interfacial selenium impurity on silicon lattice sites, WSi₂(110) on Si(111), 1.95 x 10^14 cm^-2 by HSE06 (remark: the contact is strongly strained; a lone dopant may differ; an idealized interface; the same calculation in r2SCAN failed its lab check) => energy relative to the main interface site (in place of Si, in the interior of Si) 1.98 eV, energy relative to the main interface site (in place of Si, in the third atomic layer of Si) 1.37 eV, energy relative to the main interface site (in place of Si, in the second atomic layer of Si) 0.00 eV, energy relative to the main interface site (in place of Si, in the interior of WSi2) 3.31 eV
Sc replacing Al, Ga or In at the interface of In₀.₅Al₀.₅As grown on (001) In₀.₅Ga₀.₅As, 1.44 x 10^14 cm^-2 by r2SCAN => energy relative to the main interface site (in place of Ga, in the interior of In0.5Ga0.5As) 0.02 eV, energy relative to the main interface site (in place of Ga, in the eighth atomic layer of In0.5Ga0.5As) 0.02 eV, energy relative to the main interface site (in place of Ga, in the fourth atomic layer of In0.5Ga0.5As) 0.03 eV, energy relative to the main interface site (in place of Ga, in the second atomic layer of In0.5Ga0.5As) 0.00 eV, energy relative to the main interface site (in place of In, in the first atomic layer of In0.5Al0.5As) 0.13 eV, energy relative to the main interface site (in place of Al, in the first atomic layer of In0.5Al0.5As) 0.04 eV
In in place of Si at the interface of PtSi(001) on Si(001), 0.84×10¹⁴ per cm² by r2SCAN (remark: an idealized interface; this method failed its lab check) => energy relative to the main interface site (in place of Si, in the interior of PtSi) 0.53 eV
Cd in place of Al or Ga at the interface of Al0.25Ga0.75N on GaN(0001), 2.85×10¹⁴ per cm² by r2SCAN => energy relative to the main interface site (in place of Ga, in the interior of Al0.25Ga0.75N) 0.01 eV
Bi occupying the Si site at the junction of C49 TiSi₂(010) with Si(001), 1.69 x 10^14 cm^-2 by r2SCAN (remark: the contact is strongly strained; a lone dopant may differ; an idealized interface; this method failed its lab check) => energy relative to the main interface site (in place of Si, in the interior of Si) 1.42 eV, energy relative to the main interface site (in place of Si, in the sixth atomic layer of Si) 1.29 eV, energy relative to the main interface site (in place of Si, in the third atomic layer of Si) 0.88 eV, energy relative to the main interface site (in place of Si, in the second atomic layer of Si) 0.52 eV, energy relative to the main interface site (in place of Si, in the first atomic layer of Si) 0.36 eV, energy relative to the main interface site (in place of Si, in the first atomic layer of C49-TiSi2) 0.00 eV
interfacial boron impurity on silicon lattice sites, ZrSi₂(010) on Si(001), 1.69 x 10^14 cm^-2 by r2SCAN (remark: the contact is strongly strained; a lone dopant may differ; an idealized interface; this method failed its lab check) => energy relative to the main interface site (in place of Si, in the interior of Si) 0.66 eV, energy relative to the main interface site (in place of Si, in the seventh atomic layer of Si) 0.52 eV, energy relative to the main interface site (in place of Si, in the third atomic layer of Si) 0.20 eV, energy relative to the main interface site (in place of Si, in the second atomic layer of Si) 0.00 eV, energy relative to the main interface site (in place of Si, in the first atomic layer of Si) 0.06 eV, energy relative to the main interface site (in place of Si, in the third atomic layer of ZrSi2) 0.66 eV
arsenic replacing silicon at the interface between TiN(001) and Si(001), 1.35 x 10^14 cm^-2 by HSE06 (remark: an idealized interface; the same calculation in r2SCAN failed its lab check) => energy relative to the main interface site (in place of Si, in the interior of Si) 1.50 eV, energy relative to the main interface site (in place of Si, in the third atomic layer of Si) 0.85 eV, energy relative to the main interface site (in place of Si, in the first atomic layer of Si) 0.00 eV
Ga substituting for Si at the Al(001)/Si(001) interface, 1.69 x 10^14 cm^-2 by r2SCAN (remark: another sort of site lies lower; the contact is strongly strained; an idealized interface; this method failed its lab check) => energy relative to the main interface site (in place of Al, in the second atomic layer of Al) -0.17 eV, energy relative to the main interface site (in place of Al, in the interior of Al) 0.07 eV
Zn replacing Al, Ga or In at the interface of In₀.₅Al₀.₅As grown on (001) In₀.₅Ga₀.₅As, 1.44 x 10^14 cm^-2 by HSE06 => energy relative to the main interface site (in place of Ga, in the interior of In0.5Ga0.5As) -0.03 eV, energy relative to the main interface site (in place of Ga, in the fourth atomic layer of In0.5Ga0.5As) 0.00 eV, energy relative to the main interface site (in place of Ga, in the second atomic layer of In0.5Ga0.5As) 0.03 eV, energy relative to the main interface site (in place of Al, in the interior of In0.5Al0.5As) 0.14 eV
P substituting for Ge at the Al(001)/Ge(001) interface, 1.55 x 10^14 cm^-2 by HSE06 (remark: an idealized interface; the same calculation in r2SCAN failed its lab check) => energy relative to the main interface site (in place of Ge, in the interior of Ge) 0.94 eV, energy relative to the main interface site (in place of Ge, in the third atomic layer of Ge) 0.37 eV, energy relative to the main interface site (in place of Ge, in the first atomic layer of Ge) 0.00 eV
O in an interstitial site at the interface between ZrSi₂(010) and the Si(001) substrate, 1.69 x 10^14 cm^-2 by HSE06 (remark: the contact is strongly strained; an idealized interface; the same calculation in r2SCAN failed its lab check) => energy relative to the main interface site (as an interstitial, in the interior of Si) 0.17 eV, energy relative to the main interface site (as an interstitial, in the interface) 0.00 eV, energy relative to the main interface site (as an interstitial, in the interior of ZrSi2) 1.00 eV
K interstitial at the rough Si(001)/SiO₂ interface, 1.69 x 10^14 cm^-2 by HSE06 (remark: a nearly equal site gives another shift; energies inside the insulator are largely the cost of charging the slab; a lone dopant may differ; an idealized interface; this method failed its lab check) => energy relative to the main interface site (as an interstitial, in the interior of Si) 4.59 eV, energy relative to the main interface site (as an interstitial, in the interface) 0.00 eV
WSi₂(110)/Si(111) junction with Y replacing W at the interface, 1.95 x 10^14 cm^-2 by r2SCAN (remark: the contact is strongly strained; a lone dopant may differ; an idealized interface; this method failed its lab check) => energy relative to the main interface site (as an interstitial, in the interior of Si) 2.32 eV, energy relative to the main interface site (in place of W, in the second atomic layer of WSi2) 0.00 eV, energy relative to the main interface site (in place of W, in the interior of WSi2) 2.24 eV
Cl in an interstitial site at the interface between PtSi(110) and the Si(111) substrate, 1.3 x 10^14 cm^-2 by HSE06 (remark: another sort of site lies lower; a lone dopant may differ; an idealized interface; the same calculation in r2SCAN failed its lab check) => energy relative to the main interface site (as an interstitial, in the interior of Si) 2.58 eV, energy relative to the main interface site (as an interstitial, in the interface) 0.00 eV, energy relative to the main interface site (in place of Si, in the first atomic layer of PtSi) -0.20 eV, energy relative to the main interface site (as an interstitial, in the interior of PtSi) 5.50 eV
interfacial gallium impurity on silicon lattice sites, TiSi(111) on Si(001), 1.12 x 10^14 cm^-2 by r2SCAN (remark: an idealized interface; this method failed its lab check) => energy relative to the main interface site (in place of Si, in the interior of Si) 0.91 eV, energy relative to the main interface site (in place of Si, in the seventh atomic layer of Si) 0.78 eV, energy relative to the main interface site (in place of Si, in the third atomic layer of Si) 0.36 eV, energy relative to the main interface site (in place of Si, in the first atomic layer of Si) 0.00 eV, energy relative to the main interface site (in place of Si, in the interior of TiSi) 0.71 eV
Te in place of Si at the interface of SiO2 on Si(001), abrupt model, 1.69×10¹⁴ per cm² by HSE06 (remark: another sort of site lies lower; energies inside the oxide are probably several eV too high; a lone dopant may differ; an idealized interface; this method failed its lab check) => energy relative to the main interface site (in place of Si, in the interior of Si) 0.22 eV, energy relative to the main interface site (in place of Si, in the third atomic layer of Si) 0.00 eV, energy relative to the main interface site (in place of Si, in the second atomic layer of Si) -0.02 eV, energy relative to the main interface site (in place of O, in the interface) -0.60 eV, energy relative to the main interface site (in place of Si, in the interior of SiO2) 5.27 eV
Zn substituting for Al or Ga at the AlAs/GaAs(001) interface, 1.56 x 10^14 cm^-2 by r2SCAN => energy relative to the main interface site (in place of Ga, in the interior of GaAs) -0.05 eV, energy relative to the main interface site (in place of Ga, in the eighth atomic layer of GaAs) -0.04 eV, energy relative to the main interface site (in place of Ga, in the fourth atomic layer of GaAs) 0.00 eV, energy relative to the main interface site (in place of Ga, in the second atomic layer of GaAs) 0.04 eV, energy relative to the main interface site (in place of Al, in the first atomic layer of AlAs) 0.09 eV, energy relative to the main interface site (in place of Al, in the interior of AlAs) 0.23 eV
interfacial aluminum impurity on silicon lattice sites, MoSi₂(110) on Si(111), 1.95 x 10^14 cm^-2 by r2SCAN (remark: the contact is strongly strained; an idealized interface; this method failed its lab check) => energy relative to the main interface site (in place of Si, in the interior of MoSi2) 0.17 eV
indium occupying the germanium site at the interface of GeO₂ grown on (001)-oriented germanium, 1.55 x 10^14 cm^-2 by r2SCAN (remark: a nearly equal site gives another shift; energies inside the insulator are largely the cost of charging the slab; a lone dopant may differ; an idealized interface; this method failed its lab check) => energy relative to the main interface site (in place of Ge, in the interior of GeO2) 2.11 eV
B substituting for Si at the C54-TiSi₂(010)/Si(001) interface, 1.35 x 10^14 cm^-2 by HSE06 (remark: another sort of site lies lower; the contact is strongly strained; an idealized interface; the same calculation in r2SCAN failed its lab check) => energy relative to the main interface site (in place of Si, in the interior of Si) 1.20 eV, energy relative to the main interface site (in place of Si, in the third atomic layer of Si) 0.39 eV, energy relative to the main interface site (in place of Si, in the second atomic layer of Si) 0.00 eV, energy relative to the main interface site (in place of Si, in the interior of C54-TiSi2) 2.22 eV
B in place of Si at the interface of TiN(111) on 4H-SiC(0001), 3.05×10¹⁴ per cm² by r2SCAN (remark: an idealized interface; this method failed its lab check on Si and Ge) => energy relative to the main interface site (in place of Si, in the interior of 4H-SiC) 0.42 eV, energy relative to the main interface site (in place of Si, in the fifth atomic layer of 4H-SiC) 0.34 eV, energy relative to the main interface site (in place of Si, in the third atomic layer of 4H-SiC) 0.28 eV, energy relative to the main interface site (in place of Si, in the first atomic layer of 4H-SiC) 0.00 eV
Mg on the shared Ga/In sublattice at the interface of TiN(001) with In₀.₅Ga₀.₅As(001), 1.44 x 10^14 cm^-2 by r2SCAN (remark: an idealized interface; this method failed its lab check on Si and Ge) => energy relative to the main interface site (in place of In, in the interior of In0.5Ga0.5As) 0.62 eV, energy relative to the main interface site (in place of Ga, in the interior of In0.5Ga0.5As) 0.49 eV, energy relative to the main interface site (in place of Ga, in the sixth atomic layer of In0.5Ga0.5As) 0.38 eV, energy relative to the main interface site (in place of In, in the fourth atomic layer of In0.5Ga0.5As) 0.29 eV, energy relative to the main interface site (in place of Ga, in the fourth atomic layer of In0.5Ga0.5As) 0.00 eV, energy relative to the main interface site (in place of Ga, in the second atomic layer of In0.5Ga0.5As) 0.14 eV
interfacial phosphorus impurity on silicon lattice sites, Er₃Si₅(112̄1) on Si(001), 1.69 x 10^14 cm^-2 by HSE06 (remark: a lone dopant may differ; an idealized interface; the same calculation in r2SCAN failed its lab check) => energy relative to the main interface site (in place of Si, in the interior of Si) 1.39 eV, energy relative to the main interface site (in place of Si, in the third atomic layer of Si) 0.80 eV, energy relative to the main interface site (in place of Si, in the first atomic layer of Er3Si5) 0.00 eV, energy relative to the main interface site (in place of Si, in the third atomic layer of Er3Si5) 0.09 eV, energy relative to the main interface site (in place of Si, in the interior of Er3Si5) 0.57 eV
WSi₂(110)/Si(111) junction with Pt replacing W at the interface, 1.95 x 10^14 cm^-2 by HSE06 (remark: another sort of site lies lower; the contact is strongly strained; a lone dopant may differ; an idealized interface; the same calculation in r2SCAN failed its lab check) => energy relative to the main interface site (in place of Si, in the first atomic layer of WSi2) -1.14 eV, energy relative to the main interface site (in place of W, in the second atomic layer of WSi2) 0.00 eV, energy relative to the main interface site (in place of W, in the interior of WSi2) 1.88 eV